First-principles data

PBE+D3(BJ) predicts that SnPtS4 [P2/m, No. 10] (-1% isotropic strain within the (001) plane) has a hole mass (harmonic mean over directions) of 0.469 m_e, an energy relative to the unstrained cell of 1.479 meV/atom and a mean in-plane stress, positive in tension of -1.115 GPa.
PBE+D3(BJ) gives Al2SeS [P3m1, No. 156] (remark: doubtful) a lattice constant c of 15.98 Å.